DFT results

| crystal | system | method | remark | result |
|---|---|---|---|---|
| bare TiN(100) | reaction [CH3O3S]* + Ru(tmm)(CO)3 → [CH3O3S]Ru(tmm)(CO)2* + CO (Ru(tmm)(CO)3 = tricarbonyl(trimethylenemethane)ruthenium) at a full inhibitor layer of methanesulfonic acid (bound by MeSO3H → CH3SO3* + ½ H2; 5.6 per nm²), less one molecule per cell,, 1.78 nm² cell, gas at 10 Pa | transition-state theory on r²SCAN+rVV10 | not checked against measurements; from a constrained structure, not a true saddle; its electronic state is in doubt; with estimated vibrations | Arrhenius activation energy of the surface reaction starting from the adsorbed state at 250 °C 1.97 eV; log10(ν / s⁻¹) of the reaction out of the adsorbed state at 250 °C 11.3; lg(k/s⁻¹) for the reaction starting from the adsorbed state, 250 °C -7.7; log10 of the rate constant of the reverse reaction in s⁻¹ at 250 °C 2.4; log10 of the reactive sticking coefficient at 250 °C -18.4 |
| amorphous HfO2 with 6.7 OH per 100 Å² of surface | reaction O-H* + Hf(NO3)4 → O-Hf(NO3)3* + HNO3 at a full inhibitor layer of (dimethylamino)trimethylsilane (bound by SiMe3(NMe2) + H* → SiC3H9* + C2H7N; 2.5 per nm²), at a gas pressure of 10 Pa, in a 1.19 nm² simulation cell | transition-state theory on HSE06-D3(BJ)//r²SCAN+rVV10 | not checked against measurements; from a constrained structure, not a true saddle; one patch of a glass that a learned potential made; with estimated vibrations | Arrhenius activation energy of the surface reaction starting from the adsorbed state at 250 °C 1.21 eV; lg(k/s⁻¹) for the reaction starting from the adsorbed state, 250 °C -1.5; log10 of the reactive sticking coefficient at 250 °C -13.7 |